First-principles data

1. Sr2FeMoO6 in No. 14: r2SCAN+U shifted to the HSE06 gap index of refraction at 589 nm for light polarized perpendicular to the ab-plane 1.36, index of refraction for a-polarized light (589 nm) 1.95, index of refraction for b-polarized light (589 nm) 1.98
2. ScFeRu2C in No. 123: r2SCAN meta-GGA lightness (L*) 77, CIELAB a* -3, yellowness (b*) 4, CIE 1976 a,b chroma 5
3. C24H24N2O2 in No. 2: r2SCAN+rVV10 average net Bader charge per C atom 0.13 e, average net Bader charge per H atom 0.08 e, average net Bader charge per O atom -1.26 e, average net Bader charge per N atom -1.31 e
4. RbLi2VSe4 in No. 121: r2SCAN+rVV10 average volume per atom 26.3 Å³/atom
5. C22H8F8 in No. 2: r2SCAN+rVV10 electron DOS effective mass 8.0 m_0, effective density of states in the conduction band at 300 K 5.7e+20 cm^-3, energy separation to the next conduction band 0.08 eV, hole mass 27 m_0, hole density-of-states effective mass 21 m_0, Nv at 300 K 2.4e+21 cm^-3
6. C6H5F3N2OS in No. 62: r2SCAN+rVV10 S NQCC (absolute value) 34.7 MHz, max. NQR freq. (S) 19.7 MHz
7. BaSr4Fe5O15 in No. 123: r2SCAN+U bulk modulus B0 161 GPa
8. FrHF2 in I4/mcm: r2SCAN+SOC spin-splitting energy ΔE (VB) 0.00 meV, k-linear spin-splitting coefficient of the valence band 0.00 eV Å, SOC-induced conduction-band spin splitting 0.00 meV, spin-splitting parameter α of the conduction band 0.00 eV Å
9. La5GeSi2 in No. 140: r2SCAN meta-GGA Ge 4p electron count per atom (filled states) 3.0, occupied Ge 4p band centre relative to EF -1.78 eV, Si 3p electron count per atom (filled states) 2.8, occupied Si 3p band centre relative to EF -2.12 eV
10. Mo3S3Br in No. 148: r2SCAN meta-GGA density of states at the Fermi level 0.63 per eV per atom
11. LaMg5Ir2 in No. 71: r2SCAN meta-GGA orbital-resolved DOS at EF for La 5d (eV⁻¹ per La atom) 0.65, orbital-resolved DOS at EF for La 4f (eV⁻¹ per La atom) 0.092, orbital-resolved DOS at EF for Ir 5d (eV⁻¹ per Ir atom) 0.29
12. Bi2NiTcO6 in No. 14: r2SCAN meta-GGA average spin moment per Ni atom including induced moments 1.87 μB, average spin moment per Tc atom including induced moments 2.87 μB